Calculated properties

- (112̄2) grain boundary in ruthenium with carbon occupying interstitial position 3: r²SCAN energy of segregation per defect 0.0800 eV, EGB 0.84 J/m^2, GB excess volume 0.416 Å
- oxygen on a monolayer of Ru on Pt on Pd(111) at +0.8% strain: HSE06 (VASP) O adatom adsorption energy (1/4 ML) -3.40 eV, change in surface work function upon adsorption of 1/4 ML -0.27 eV
- Cu Σ9(114) GB (structure 2) + S_i (site 2): PET-MAD (a learned potential) energy of segregation per defect 0.16 eV, GB excess volume 0.743 Å
- Ga-for-Ge substitution at site 3 in plane 1 of the a-Ti₀.₃₃(Si,Ge)0.67-on-Si₀.₅Ge₀.₅ contact (coordination 1 Ti + 2 Ge + 1 Si, sample 2): r2SCAN (our DFT code, unrelaxed, k points: 2) segregation energy with respect to a bulk site -0.05 eV, change in electron Schottky barrier height 0.206 eV
- P for Si in plane 2 (site 2, with 2 Ge and 2 Si as neighbours) at a contact of amorphous Ti0.50(Si,Ge)0.50 on Si0.5Ge0.5, sample 12: HSE06 + spin-orbit coupling segregation energy with respect to a bulk site -0.68 eV, change in electron Schottky barrier height -0.678 eV
- Σ5(210) grain boundary in Ir with substitutional S at the loose site: r2SCAN (our DFT code, on a learned potential's structure, mesh ang: 24) energy of segregation per defect -2.41 eV
- As for Ge in the film (site 8, with 6 Ti and 1 Ge as neighbours) at a contact of amorphous Ti0.50(Si,Ge)0.50 on Si0.5Ge0.5, sample 9: HSE06 + spin-orbit coupling segregation energy with respect to a bulk site -1.54 eV, change in electron Schottky barrier height 0.044 eV
- substitutional B on Ge site 3 of plane 2, with 1 Ge and 3 Si nearest neighbors, in sample 1 of an amorphous Ti₀.₃₃(Si,Ge)0.67 contact to Si₀.₅Ge₀.₅: a tunnelling model on HSE06 + spin-orbit coupling log10 of the specific contact resistivity in Ω·cm² -9.38
- a (11-22) grain boundary in Ru with its roomy atom taken out and its tight atom taken out: r²SCAN energy of segregation per defect -1.72 eV, EGB 2.248 J/m^2, GB excess volume 0.338 Å, specific resistance γR 0.612 fΩ m²
- Ge hopping along O-Si⁴⁺-O at a Si(110)/SiO2 interface, model D (around 8: Si-O-Si 127° and 136°): r2SCAN (CP2K, relaxed, cutoff ry: 1400, force limit: 0.02, spin orbit: False) formation energy E_f relative to the atom in bulk crystalline Si 2.88 eV
- oxygen on Cu(111) at +3% strain: r2SCAN (VASP, free layers: 2, k points: 12, layers: 4) O adatom adsorption energy (1/4 ML) -1.85 eV, O adsorption energy (θ = 1/4 → 1/2 ML) -0.6 eV
- Mo Σ7(123) grain boundary: r2SCAN (our DFT code, on a learned potential's structure, mesh ang: 45) EGB 2.09 J/m^2
- O adsorbed on monolayer Pd on Ru(0001) after exposure to 1 L of O₂ at 450 K: the mean of r2SCAN and BEEF-vdW differential O adsorption energy at the final coverage -0.77 eV, mean ΔE_ads per adsorbed O atom -0.76 eV
- Sb substituting for Si in atomic layer 1 of the interface between amorphous Mo₀.₃₃Si₀.₆₇ and Si (site 2, coordinated by 2 Mo and 3 Si, sample 1): r²SCAN change in volume relative to the undoped structure 11.1 Å^3, remaining energy difference once the dopant is removed 0.0012 eV, unsigned residual change in volume following dopant removal 0.51 Å^3
- amorphous Ti₀.₅₀Si₀.₅₀ contact on Si (sample 6) with Ga in place of the Si atom at site 1 in the film (adjacent to 2 Ti and 4 Si): r2SCAN (our DFT code, on VASP's structure, k points: 4) segregation energy with respect to a bulk site -0.89 eV, change in electron Schottky barrier height 0.086 eV
- wide model 1 of the a-Ti₀.₅₀Si₀.₅₀/Si interface with B_Si in plane 4 (site 1, 4 Si in the first shell): r2SCAN (VASP, unrelaxed, cells: 2) segregation energy with respect to a bulk site -0.78 eV, change in electron Schottky barrier height 0.297 eV
- Σ27(115) iridium grain boundary (second variant) with hydrogen replacing the host atom at the small-volume site: r²SCAN energy of segregation per defect -0.61 eV, EGB 1.29 J/m^2, GB excess volume 0.494 Å, specific resistance γR 0.628 fΩ m²
- P migration along the Si³⁺–O–Si⁴⁺ bridge at the Si(110)/SiO₂ interface (model B, across site 26, ∠Si–O–Si = 138°): PET-MAD (a learned potential) formation energy E_f relative to the atom in bulk crystalline Si 4.21 eV
- P for Si in the film (site 2, with 4 Co and 2 Si as neighbours) at a contact of amorphous Co0.50Si0.50 on Si, sample 1: r2SCAN (VASP, unrelaxed, k points: 2, spin: False) segregation energy with respect to a bulk site -0.12 eV, change in electron Schottky barrier height -0.04 eV
- silicon migration pathway O–Si(IV)–O at the interface between (001) silicon and SiO₂ (model A, around site 18, 144° and 154° Si–O–Si angles): r2SCAN (CP2K, on a learned potential's structure) activation energy for migration 1.77 eV
- Te hopping along Ge(for Si⁰)-Si³⁺-O at a Si(001)/SiO2 interface, model A (entry 25: Si-Si 2.34 Å, Si-O-Si 140°) at -1.5% strain: HSE site energy difference (final site minus initial site) 0.280 eV
- H₂FSi–OSiH₃ species: ωB97M-V (PySCF, basis: jul-cc-pV(5+d)Z) energy of reaction with atomic F -0.928 eV
- P for Si in plane 1 (site 3, with 4 Ti and 2 Si as neighbours) at a contact of amorphous Ti0.50Si0.50 on Si, sample 7: r2SCAN (VASP, relaxed, k points: 4) segregation energy with respect to a bulk site -1.31 eV, change in electron Schottky barrier height -0.04 eV, change in volume relative to the undoped structure -2.06 Å^3
- Sn substituting for Si in atomic layer 1 of the interface between amorphous Ti₀.₅₀Si₀.₅₀ and Si (site 2, coordinated by 2 Ti and 2 Si, sample 10): HSE06 + spin-orbit coupling segregation energy with respect to a bulk site -0.69 eV, change in electron Schottky barrier height 0.01 eV
- Σ11(113) grain boundary in Rh with substitutional P at the loose site: r²SCAN energy of segregation per defect -0.97 eV, EGB -0.8 J/m^2, GB excess volume 0.897 Å, specific resistance γR 0.505 fΩ m²
- Σ17(223) grain boundary in cobalt containing an interstitial nitrogen impurity at site 1: r2SCAN (our DFT code) specific resistance γR 0.914 fΩ m²
- a (10-12) grain boundary in Ru with O in hole 1 and O for its roomy atom: r2SCAN (CP2K, on a learned potential's structure, mesh ang: 28, transmission mesh ang: 130) specific resistance γR 0.723 fΩ m²
- N jump between two O neighbors of Si⁴⁺ in amorphous SiO₂ (structure A, around site 40, Si-O-Si = 128° and 128°): HSE formation energy E_f relative to the atom in bulk crystalline Si 3.63 eV, site energy difference (final site minus initial site) -1.12 eV, activation energy for migration 2.14 eV